r2SCAN+D3(BJ) run on CCl₃F₃Si [#12] finished: formation energy = -1.59 eV/atom
HSE06+D3 run on Xe [#229] finished: volume = 72.5 Å³/atom
r2SCAN+rVV10+SOC run on SrPdAl₃ [#107] finished: density of states within about 0.2 eV of the Fermi level = 0.410 states/eV per atom
PBEsol run on SrMg₂La [#225] finished: density = 3.527 g/cm³, mean distance to the nearest neighbour = 3.478 Å, lattice constant a = 8.032 Å, mean distance from the Sr site to its 8 nearest neighbours = 3.478 Å